With ωB97M-V/SMD//B3LYP-D4, we obtain for the TaO(OH)2-NHTaO(OH)2 + H3PO4 reaction in water (Ta–N cleavage, cluster model of an oxidized Ta nitride surface) (3 further explicit waters, etchant at 1 mol/L, a path on which the metal first binds the new group) (remark: this method missed its lab check; includes the metal's uptake of water; the metal may hold too few waters; forms with a further bridge, which can be much lower, were left out) a relative Gibbs energy of the pre-reactive complex (25 °C, separated reactants as zero) of -95.2 kJ/mol, a ΔG of TS1 for Ta-O bond formation at 25 °C with respect to the separate reactants of -77.0 kJ/mol, a ΔG(INT) relative to isolated reactants (bond unbroken, new metal-bound group other than H₂O, T = 25 °C) of -126.3 kJ/mol, a G(TS2) − G(separated reactants) for the Ta–N bond-breaking step at 25 °C of -85.6 kJ/mol and a ΔG(separated reactants → product complex) at 25 °C of -167.1 kJ/mol.
With LC-ωPBE-D3(BJ)/SMD//B3LYP-D4, we obtain for the rupture of the silicon-silicon bond in SiH(OSiH3)(SiH3)-SiH3 (a molecular model of native oxide on Si) on attack by the OH⁻ ion in water (3 further explicit waters, etchant at 1 mol/L, associative path) (remark: this method missed its lab check) a relative Gibbs energy of the pre-reactive complex (25 °C, separated reactants as zero) of 34.7 kJ/mol, a G(first intermediate, adduct) − G(separated reactants) at 25 °C of 13.4 kJ/mol, a Gibbs free energy of TS2 (Si–Si bond cleavage) relative to the separated reactants at 25 °C of 36.7 kJ/mol, a free energy of intermediate 2, with the bond cleaved and a new group on the centre, relative to the isolated reactants at 25 °C of 21.4 kJ/mol, a free energy of the third activated complex (H transfer) relative to the sum of the individual reactant free energies at 25 °C of 20.0 kJ/mol and a ΔG(separated reactants → product complex) at 25 °C of -90.3 kJ/mol.
Calculations on the aqueous Si-Si cleavage reaction between HF and the Si(SiH3)2(OH)-SiH3 cluster model of silicon (6 further explicit waters, etchant at 1 mol/L, associative path) with r2SCAN-D4/SMD//B3LYP-D4 (remark: this method missed its lab check) yield a relative Gibbs energy of the pre-reactive complex (25 °C, separated reactants as zero) of 19.4 kJ/mol, a ΔG of TS1 for Si-F bond formation at 25 °C with respect to the separate reactants of 54.4 kJ/mol, a G(first intermediate, adduct) − G(separated reactants) at 25 °C of 47.6 kJ/mol, a Gibbs free energy of TS2 (Si–Si bond cleavage) relative to the separated reactants at 25 °C of 93.6 kJ/mol, a free energy of intermediate 2, with the bond cleaved and a new group on the centre, relative to the isolated reactants at 25 °C of 76.8 kJ/mol and a ΔG(separated reactants → product complex) at 25 °C of -67.8 kJ/mol.
Calculations on wet-chemical Si-H bond oxidation by aqueous H2O2 in a Si(GeH3)(SiH3)2-H cluster representing SiGe (3 further explicit waters, etchant at 1 mol/L, one-step oxidation) with PBE0-D3(BJ)/SMD//B3LYP-D4 (remark: this method missed its lab check) yield a relative Gibbs energy of the pre-reactive complex (25 °C, separated reactants as zero) of 30.3 kJ/mol, a Gibbs energy barrier at 25 °C measured from the free reactants (Si-H and O-O bond scission, Si-O and H-O bond formation, transfer of 4 H) of 141.1 kJ/mol and a ΔG(separated reactants → product complex) at 25 °C of -378.6 kJ/mol.
Calculations on Ga–N bond scission in Ga(OH)2(H2O)-NH2, a molecular model of GaN, via acidic hydrolysis with H3O⁺ in water (3 further explicit waters, etchant at 1 mol/L, hydrolysis) with PBE0-D3(BJ)/SMD//B3LYP-D4 (remark: this method missed its lab check; includes the metal's uptake of water; the metal may hold too few waters) yield a relative Gibbs energy of the pre-reactive complex (25 °C, separated reactants as zero) of -7.6 kJ/mol, a Gibbs energy of the transition state relative to the separated reactants (Ga-N breaks and H transfer, 25 °C) of 38.5 kJ/mol and a ΔG(separated reactants → product complex) at 25 °C of -11.8 kJ/mol.
With PBE0-D3(BJ)/SMD//B3LYP-D4, we obtain for OH⁻-mediated Si–N bond breaking in the Si(NH2)2F-NHSiH3 cluster model of silicon nitride in water (2 further explicit waters, etchant at 1 mol/L, associative path) (remark: this method missed its lab check) a relative Gibbs energy of the pre-reactive complex (25 °C, separated reactants as zero) of 24.2 kJ/mol, a Gibbs free energy of the first transition state (Si-O bond formation and H transfer) relative to the separated reactants at 25 °C of 53.8 kJ/mol, a G(first intermediate, adduct) − G(separated reactants) at 25 °C of -10.5 kJ/mol, a relative Gibbs energy of TS2 (hydrogen transfer, 25 °C, separated reactants as zero) of 24.4 kJ/mol, a Gibbs free energy of the second intermediate (adduct) relative to the separated reactants at 25 °C of 23.9 kJ/mol and a ΔG‡ for Si-N cleavage with H transfer via TS3 measured from the separated reactants at 25 °C of 25.9 kJ/mol.
With LC-ωPBE-D3(BJ)/SMD//B3LYP-D4, we obtain for the breaking of the silicon-silicon bond in SiH2(OH)-SiH2SiH3 (a molecular model of silicon) by the F⁻ ion in water (3 further explicit waters, etchant at 1 mol/L, associative path) (remark: this method missed its lab check) a relative Gibbs energy of the pre-reactive complex (25 °C, separated reactants as zero) of 22.7 kJ/mol, a ΔG of TS1 for Si-F bond formation at 25 °C with respect to the separate reactants of 56.0 kJ/mol, a G(first intermediate, adduct) − G(separated reactants) at 25 °C of 39.9 kJ/mol, a Gibbs free energy of TS2 (Si–Si bond cleavage) relative to the separated reactants at 25 °C of 71.3 kJ/mol, a free energy of intermediate 2, with the bond cleaved and a new group on the centre, relative to the isolated reactants at 25 °C of 60.3 kJ/mol and a free energy of the third activated complex (H transfer) relative to the sum of the individual reactant free energies at 25 °C of 56.3 kJ/mol.
Calculations on the aqueous cleavage of the Si-Si bond of SiH(OSiH3)2-SiH3 (a cluster model of silicon's native oxide) by HF2⁻ (3 further explicit waters, etchant at 1 mol/L, associative path) with PBE0-D3(BJ)/SMD//B3LYP-D4 (remark: this method missed its lab check) yield a relative Gibbs energy of the pre-reactive complex (25 °C, separated reactants as zero) of 39.9 kJ/mol, a G(first intermediate, adduct) − G(separated reactants) at 25 °C of 38.7 kJ/mol, a free energy of intermediate 2, with the bond cleaved and a new group on the centre, relative to the isolated reactants at 25 °C of 54.6 kJ/mol, a Gibbs free energy of TS3 (2 H transfers) relative to the separated reactants at 25 °C of 61.0 kJ/mol and a ΔG(separated reactants → product complex) at 25 °C of -90.3 kJ/mol.
Calculations on acid hydrolysis of the Hf–N bond by aqueous H3O⁺ in the Hf(OH)3-NHHf(OH)3 cluster model of an oxidized hafnium nitride surface (3 further explicit waters, etchant at 1 mol/L, hydrolysis) with LC-ωPBE-D3(BJ)/SMD//B3LYP-D4 (remark: this method missed its lab check; includes the metal's uptake of water; the metal may hold too few waters; forms with a further bridge, which can be much lower, were left out) yield a relative Gibbs energy of the pre-reactive complex (25 °C, separated reactants as zero) of -178.8 kJ/mol and a ΔG(separated reactants → product complex) at 25 °C of -245.7 kJ/mol.
Calculations on the aqueous Si(GeH3)2(OH)-GeH3 + HF reaction (Si–Ge cleavage, SiGe cluster model) (3 further explicit waters, etchant at 1 mol/L, associative path) with LC-ωPBE-D3(BJ)/SMD//B3LYP-D4 (remark: this method missed its lab check) yield a relative Gibbs energy of the pre-reactive complex (25 °C, separated reactants as zero) of 19.2 kJ/mol, a G(first intermediate, adduct) − G(separated reactants) at 25 °C of 64.9 kJ/mol, a G(TS2) − G(separated reactants) for the Si–Ge bond-breaking step at 25 °C of 92.7 kJ/mol, a free energy of intermediate 2, with the bond cleaved and a new group on the centre, relative to the isolated reactants at 25 °C of 85.2 kJ/mol and a ΔG(separated reactants → product complex) at 25 °C of -64.3 kJ/mol.
Calculations on the splitting of the germanium–hydrogen bond of Ge(SiH3)(OH)2–H (a cluster mimicking SiGe) by solvent water (3 further explicit waters, in pure water, associative path) with r2SCAN-D4/SMD//B3LYP-D4 (remark: this method missed its lab check) yield a relative Gibbs energy of the pre-reactive complex (25 °C, separated reactants as zero) of 5.4 kJ/mol, a ΔG(separated reactants → intermediate adduct) at 25 °C of 78.9 kJ/mol, a G_rel of the second TS (Ge–H bond rupture with H transfer, 25 °C, zero at the isolated reactants) of 110.6 kJ/mol and a ΔG(separated reactants → product complex) at 25 °C of -16.6 kJ/mol.
With PBE0-D3(BJ)/SMD//B3LYP-D4, we obtain for the aqueous cleavage of the B-O bond of B(OH)F-OSi(OH)3 (a cluster model of borosilicate glass) by OH⁻ (3 further explicit waters, etchant at 1 mol/L, associative path) (remark: this method missed its lab check) a relative Gibbs energy of the pre-reactive complex (25 °C, separated reactants as zero) of -35.4 kJ/mol, a Gibbs free energy of the first transition state (B-O bond formation and H transfer) relative to the separated reactants at 25 °C of -11.2 kJ/mol, a ΔG(separated reactants → intermediate adduct) at 25 °C of -66.6 kJ/mol, a G(TS2) − G(separated reactants) for the B–O bond-breaking step at 25 °C of -1.8 kJ/mol and a ΔG(separated reactants → product complex) at 25 °C of -57.6 kJ/mol.
With ωB97M-V/SMD//B3LYP-D4, we obtain for aqueous-phase Si–O bond scission in the SiO2 cluster model Si(OSiH3)2(OH)-OSiH3 by HF in the presence of HCl (3 further explicit waters, etchant at 1 mol/L, its parts already together, associative path) (remark: this method missed its lab check) a relative Gibbs energy of the pre-reactive complex (25 °C, separated reactants as zero) of 23.2 kJ/mol, a Gibbs free energy of the first transition state (Si-F bond formation and 3 H transfers) relative to the separated reactants at 25 °C of 62.7 kJ/mol, a G(first intermediate, adduct) − G(separated reactants) at 25 °C of 30.5 kJ/mol, a Gibbs free energy of the second intermediate (adduct) relative to the separated reactants at 25 °C of 43.1 kJ/mol, an Int3 adduct free energy vs. free reactants (25 °C) of 38.7 kJ/mol and a G(TS4) − G(separated reactants) for Si-O cleavage at 25 °C of 39.0 kJ/mol.
Calculations on the aqueous cleavage of the Si-O bond of Si(CH3)3-OSi(OH)3 (a cluster model of a silylated oxide or low-k film) by H3PO4 (3 further explicit waters, etchant at 1 mol/L, direct path with no adduct) with LC-ωPBE-D3(BJ)/SMD//B3LYP-D4 (remark: this method missed its lab check) yield a relative Gibbs energy of the pre-reactive complex (25 °C, separated reactants as zero) of 15.5 kJ/mol, a Gibbs energy of the transition state relative to the separated reactants (Si-O forms, Si-O breaks and H transfer, 25 °C) of 106.0 kJ/mol and a ΔG(separated reactants → product complex) at 25 °C of 11.4 kJ/mol.
Calculations on the breaking of the Si–C bond in Si(OH)3-CH2CH2SiH3 (model cluster for SiC or SiCO) by aqueous HF (3 further explicit waters, etchant at 1 mol/L, associative path) with LC-ωPBE-D3(BJ)/SMD//B3LYP-D4 (remark: this method missed its lab check) yield a relative Gibbs energy of the pre-reactive complex (25 °C, separated reactants as zero) of 20.9 kJ/mol, a Gibbs free energy of the first transition state (Si-F bond formation and H transfer) relative to the separated reactants at 25 °C of 74.6 kJ/mol, a ΔG(separated reactants → intermediate adduct) at 25 °C of 72.4 kJ/mol, a free energy of the second transition state (Si–C bond breaking, 2 hydrogen transfers) with respect to the isolated reactants at 25 °C of 166.9 kJ/mol and a ΔG(separated reactants → product complex) at 25 °C of -91.1 kJ/mol.
With LC-ωPBE-D3(BJ)/SMD//B3LYP-D4, we obtain for hydrolysis of the Ge–Si bond in the SiGe cluster model Ge(OH)3-SiH3 by H2O in aqueous solution (3 further explicit waters, in pure water, associative path) (remark: this method missed its lab check) a relative Gibbs energy of the pre-reactive complex (25 °C, separated reactants as zero) of 13.3 kJ/mol, a G(first intermediate, adduct) − G(separated reactants) at 25 °C of 88.2 kJ/mol, a G(TS2) − G(separated reactants) for the Ge–Si bond-breaking step at 25 °C of 181.9 kJ/mol, a free energy of intermediate 2, with the bond cleaved and a new group on the centre, relative to the isolated reactants at 25 °C of 175.2 kJ/mol and a ΔG(separated reactants → product complex) at 25 °C of -0.8 kJ/mol.